First-principles data

[transition-state theory on rev-vdW-DF2//r2SCAN+rVV10] amorphous SiO2 surface bearing 4.1 OH groups per nm², reaction O-H* + Ru(EtCp)(NC4H4) → O-Ru(EtCp)* + pyrrole (Ru(EtCp)(NC4H4) = (ethylcyclopentadienyl)(pyrrolyl)ruthenium) at a full inhibitor layer of bis(dimethylamino)dimethylsilane (bound by SiMe2(NMe2)2 + H* → SiC4H12N* + C2H7N; 2.1 per nm²), less one molecule per cell,, at a gas pressure of 10 Pa, in a 1.45 nm² simulation cell (remark: not checked against measurements; no saddle was found; one patch of a glass that a learned potential made; the products lie above the transition state; the reference layer relaxed to a lower form; the slab has a lower form; with estimated vibrations): log10 of the reaction probability per collision (250 °C) = -11.1
[DFT-r2SCAN] rock salt AlN with Mg on 16.7% of the cation sites and Ta on 8.33% of the cation sites, stress-free, one quasi-random Al36Mg8Ta4N48 cell (remark: the same calculation in r2SCAN+rVV10 missed its lab check): energy relative to the wurtzite phase = 226.9 meV per formula unit
[HSE06 (partly with r2SCAN force constants) + T-matrix and Boltzmann transport] zinc blende AlP, boron-on-phosphorus substitution (BP), charge state -2, free-carrier scattering neglected, defect concentration 1 × 10²⁰ cm⁻³, T = 300 K, RTA (remark: the same calculation in r2SCAN missed its lab check on dopants that give free carriers; the defect's scattering is probably a little low): phonon frequency (below which 50% of the heat is carried) = 2.7 THz, phonon mean free path (below which 50% of the heat is carried) = 300 nm
[HSE06 on r2SCAN+rVV10 geometries] h-BN-like Al0.83Sc0.17N with 12.5% Lu substitution on the cation sublattice, layers constrained to be planar, fully relaxed, single Al34Sc8Lu6N48 SQS (remark: not checked against measurements): energy relative to the wurtzite phase = 124.1 meV per formula unit
[ωB97M-V//ωB97X-D3(BJ)] gaseous ReH3, name: rhenium trihydride (remark: not checked against measurements; a ground state's spin is unsure; the ion may have a lower form): adiabatic electron affinity = 1.43 eV
[PBE0-D3(BJ)] gas-phase reaction BBr3 + H2S → BBr2(SH) + HBr (remark: not checked against measurements; the barrier from the reactants' complex may be much higher): activation enthalpy at 298 K (one step, from separated reactants) = 48.4 kJ/mol, activation entropy at 298 K and 1 bar (one step, from separated reactants) = -142 J/(mol K)
[HSE06//r2SCAN+rVV10] β-Si3N4(0001) with 6.0 OH and 6.0 NH per nm², after replacing 0.7 OH per nm² by Cl, 1.50 nm² cell (remark: the starting surface has a lower form): highest occupied level of the slab's upper half (relative to vacuum) = -7.38 eV, lowest unoccupied level of the slab's upper half (relative to vacuum) = -1.23 eV
[ωB97M-V//r2SCAN+rVV10] GaN(0001) with 75% of the surface Ga atoms terminated by NH2 and 25% by NH3, etch step *Ga + *NH2 + HF(g) → *Ga-F + NH3(g) (HF turning NH2 into NH3), lateral cell area of 1.05 nm² (remark: not checked against measurements; includes a rearrangement after desorption; the polar slab has an unscreened field): desorption energy of the gaseous product = -1.20 eV
[DFT-PBEsol] Al1 N1 (space group P63mc, No. 186), hexagonal wurtzite, shear plane (0001), shear direction [2-1-10], cell otherwise free to deform: true shear stress (at 21% shear strain) = 16.9 GPa, true shear stress (at 24.5% shear strain) = 17.5 GPa, true shear stress (at 28% shear strain) = 17.2 GPa, true shear stress (at 31.5% shear strain) = 15.7 GPa
[PBE0-D3(BJ)//ωB97X-D3(BJ)] gas-phase reaction CH3C(O)OH + Si(O)(OSiH3)3 → CH2C(O)OH + Si(OH)(OSiH3)3, second reactant: a molecular model of a non-bridging oxygen, which is an Si-O radical; surface modeled: silica (remark: not checked against measurements): reaction enthalpy at 298 K = -96.2 kJ/mol
[r2SCAN+rVV10 with PBEsol's Born charges and ε∞] Be-substituted rocksalt MgO (3 Be_Mg per 16-f.u. cell), lowest-energy ordering found, stress-free Cm structure, pseudocubic setting with a ≤ b ≤ c, clamped single-domain response at 0 K (remark: this method missed its lab check; r2SCAN+rVV10 misses the rise in permittivity seen in real (Be,Mg)O films): mean static permittivity = 9.13, static permittivity along a = 9.14, static permittivity along b = 9.12, static permittivity along c = 9.12
[scalar-relativistic CCSD(T)] isolated neutral Ar–Pt diatomic system, lowest-lying state found, central collision (b = 0), energy in the centre-of-mass frame (remark: not checked against measurements; lacks spin-orbit coupling, which matters here): distance of closest approach (at 1 eV) = 1.958 Å, distance of closest approach (at 3 eV) = 1.792 Å, distance of closest approach (at 10 eV) = 1.574 Å, distance of closest approach (at 30 eV) = 1.344 Å, distance of closest approach (at 100 eV) = 1.076 Å
[r2SCAN with semicore states] amorphous Ga-Zn oxide (Ga:Zn = 1:5), 12 Ga atoms, defect-free, quenched sample 1 (remark: such values missed their lab check; a learned potential made the glass): mean size of the quadrupole coupling C_Q of ⁷¹Ga (over all) = 18.6 MHz, mean size of the quadrupole coupling C_Q of ⁷¹Ga (over the 11 bonded to 4 O) = 19.4 MHz
[scalar-relativistic r2SCAN] isolated neutral Ge–Sb diatomic system, Φ = V/V_C, with V_C the bare-nucleus Coulomb repulsion, lowest electronic state found (remark: not checked against measurements): screening function (0.3 Å apart) = 0.126, screening function (0.35 Å apart) = 0.0988, screening function (0.4 Å apart) = 0.0798, screening function (0.45 Å apart) = 0.0634, screening function (0.5 Å apart) = 0.0504, screening function (0.6 Å apart) = 0.0336
[HSE06-D3(BJ)//r2SCAN+rVV10] otherwise H-terminated Ge(110), reaction SiH4(g) → SiH3* + H* (dissociative adsorption) at two bonded surface atoms (bare Ge and bare Ge), 1.36 nm² slab cell (remark: not checked against measurements): adsorption energy before reaction (negative if bound) = -0.42 eV, reaction energy (from the separated reactants to the product) = -1.75 eV
[RPBE//r2SCAN+rVV10] clean (2×1)-reconstructed Si0.5Ge0.5(001), reaction AsH3(g) → AsH2* + H* (dissociative adsorption) at the two atoms of one dimer (bare Si and bare Si), 2.46 nm² slab cell (remark: r2SCAN+rVV10 missed its lab check on barriers; one random arrangement of the alloy): activation barrier (from the adsorbed state) = 0.66 eV, transition-state energy (relative to the separated reactants) = 0.20 eV, reverse barrier = 1.97 eV